Simulation summary

[transition-state theory on HSE06-D3(BJ)//r²SCAN+rVV10] amorphous SiO2 film surface with an areal OH density of 4.1/nm², Mo(C6H6)2 adsorbed on a full inhibitor layer of acetic acid (bound by AcOH + OH* → C2H3O2* + H2O; 3.4 per nm²), 10 Pa gas pressure, 1.45 nm² cell (remark: not checked against measurements; a structure isn't fully relaxed; one patch of a glass that a learned potential made; the slab has a lower form; with estimated vibrations): lg θeq for molecular adsorption at 250 °C, with no reactions considered = -6.2
[transition-state theory on r²SCAN+rVV10] amorphous Si3N4 with 4.3 NH2 and 4.3 NH per nm², (1-ethyl-1,4-cyclohexadiene)(ethylbenzene)ruthenium adsorbed, 1.16 nm² cell, gas at 10 Pa (remark: not checked against measurements; crowded by its periodic images; one patch of a glass that a learned potential made; the slab has a lower form): lg θeq for molecular adsorption at 250 °C, with no reactions considered = -5.4
[transition-state theory on rev-vdW-DF2//r²SCAN+rVV10] bare TiN(100), WF6 adsorbed on a full inhibitor layer of acetic acid (bound by AcOH → C2H3O2* + ½ H2; 5.6 per nm²), less one molecule per cell,, 1.78 nm² cell, gas at 10 Pa (remark: not checked against measurements; with estimated vibrations): lg θeq for molecular adsorption at 400 °C, with no reactions considered = -0.3
[transition-state theory on rev-vdW-DF2//r²SCAN+rVV10] amorphous Al2O3 film surface with an areal OH density of 7.2/nm², (ethylcyclopentadienyl)(pyrrolyl)ruthenium adsorbed, 10 Pa gas pressure, 1.11 nm² cell (remark: not checked against measurements; one patch of a glass that a learned potential made; the slab has a lower form): lg θeq for molecular adsorption at 250 °C, with no reactions considered = 0.0
[transition-state theory on r²SCAN+rVV10] clean (110) facet of W, H2O adsorbed on a full inhibitor layer of methoxytrimethylsilane (bound by SiMe3(OMe) → SiC4H11O* + ½ H2; 2.7 per nm²), 10 Pa gas pressure, 1.48 nm² cell (remark: this method missed its lab check on layers' densities and losses; some of the layer's molecules broke further as it was packed): lg θeq for molecular adsorption at 250 °C, with no reactions considered = -7.4
[transition-state theory on rev-vdW-DF2//r²SCAN+rVV10] clean (0001) facet of Ru, bis(ethylcyclopentadienyl)ruthenium adsorbed on a full inhibitor layer of butylamine (bound by BuNH2 → C4H10N* + ½ H2; 2.5 per nm²), less one molecule per cell,, 10 Pa gas pressure, 1.57 nm² cell (remark: not checked against measurements; with estimated vibrations): lg θeq for molecular adsorption at 250 °C, with no reactions considered = -0.8